Computed values

Within DD-r²SCANH with spin-orbit coupling, Ba<sub>2</sub>BiInS<sub>5</sub> [Cmc2<sub>1</sub>, orthorhombic] is found to have a DD-r²SCANH direct–fundamental gap difference E<sub>g</sub>,dir − E<sub>g</sub> of 0.43 eV. Within DD-r²SCANH, TmVO4 [I41/amd] (remark: 4f levels left out) is found to have a DD-r²SCANH direct–fundamental gap difference E<sub>g</sub>,dir − E<sub>g</sub> of 0.00 eV.